Calculated properties

formula, system, theory, remark, IIR lost per cell (one line of equal height) [km/mol]
hydroxylated monoclinic HfO2(001) slab carrying 7.6 bridging OH groups per square nanometer, "loss peak (mostly the O-H stretch of hydrogen-bonded OH bonded to two Hf) in the infrared difference spectrum (after less before, reacting groups only, field normal to the surface, 20 cm-1 line width) of the step O-H* + HfCl4 → O-HfCl3* + HCl, 1.1 nm² cell", r2SCAN+rVV10, not checked against measurements; the product may have lower forms, 12
amorphous SiO2 with 4.1 OH/nm², "loss peak (mostly the antisymmetric deformation of CH3 bonded to N; the lower in wavenumber of 2 such) in the infrared difference spectrum (after less before, reacting groups only, field normal to the surface, 20 cm-1 line width) of the step O-H* + O-Hf(C5H5)(NMe2)2* → (O)2Hf(C5H5)(NMe2)* + HNMe2 (earlier: HfCp(NMe2)3 binds at O-H and loses NMe2 as HNMe2), 1.5 nm² cell", r2SCAN+rVV10, "not checked against measurements; one small patch, and a learned potential made the glass; the product may have lower forms", 5.1
bare Ru(0001), "loss peak (mostly the O-C stretch of CH3 bonded to O) in the infrared difference spectrum (after less before, reacting groups only, field normal to the surface, 20 cm-1 line width) of the step OMe* + H* → MeOH (earlier: MeOH dissociates at a bond to H), 1.0 nm² cell", r2SCAN+rVV10, not checked against measurements; the product may have lower forms, 58
"diamond(111), with one H on each top C atom", "loss peak (mostly the C-H stretch of CH bonded to three C) in the infrared difference spectrum (after less before, reacting groups only, field normal to the surface, 20 cm-1 line width) of the step C-H* + HfCl4 → C-HfCl3* + HCl, 0.9 nm² cell", r2SCAN+rVV10, not checked against measurements; the product may have lower forms, 15